Calculations on tetragonal Al₃PSb₂ in No. 119 ((110) biaxial strain, ε = -0.5%) with vdW-DF-C09 yield a strain energy of 0.366 meV atom⁻¹ and a direction-averaged in-plane stress σip (positive for tension) of -0.455 GPa.

Calculations on orthorhombic AsB₄PSb₂ in No. 25 (pressure: 2 GPa) with HSE06 yield a volume of 14.9 A^3/atom.